DFT results

crystal & symmetry & case & theory & emission bandwidth at 300 K for electron capture by a center of charge 0 [eV] \\
\hline
Y4GeO8 & Pnma & Mg on Y's site, site 8d at 0.1 0.01 0.53 & r2SCAN with HSE06 band edges & 0.79 \\